Simulation summary

With r²SCAN+rVV10 shifted to the HSE06 gap, we obtain for RbPbSmBr6 [P-31c] (remark: 4f levels left out) a direct absorption onset at α = 1 μm⁻¹ of 5.02 eV, a theoretical offset of the absorption onset above the band gap of 0.02 eV, a direct absorption onset at α = 10 μm⁻¹ of 5.02 eV, a direct optical absorption coefficient α at λ = 589 nm of 0.00 per μm and a photovoltaic efficiency limit of a 0.5 μm film from direct optical transitions of 0.0 %.
With r²SCAN+rVV10 shifted to the HSE06 gap, we obtain for ordered Mg$_{0.5}$Cd$_{0.5}$Br$_{2}$ [R$\bar{3}$m, No. 166] a direct absorption onset at α = 1 μm⁻¹ of 4.71 eV, a theoretical offset of the absorption onset above the band gap of 0.20 eV, a direct absorption onset at α = 10 μm⁻¹ of 5.18 eV, a direct optical absorption coefficient α at λ = 589 nm of 0.00 per μm and a photovoltaic efficiency limit of a 0.5 μm film from direct optical transitions of 0.0 %.